Crystal & Symmetry & Case & Functional & Lowest optical phonon at the zone centre (negative if imaginary) [cm⁻¹] \\
\hline
monoclinic Mo₃CuAl₂ & P2/m, monoclinic & - & EAM (force field) & -27.67 \\
cubic Sn₃InO & Pm-3m, cubic & -1% (001) biaxial strain & HSE06 & -218.3 \\